{"compound": "O1 S7 Ti3 Zr1", "space_group": "Cm", "method": "r²SCAN", "remark": "doubtful: it includes the strain energy of another functional's geometry", "energy of mixing from ZrTi3O8 and ZrTi3S8 in the Cm structure [meV/atom]": 34.12}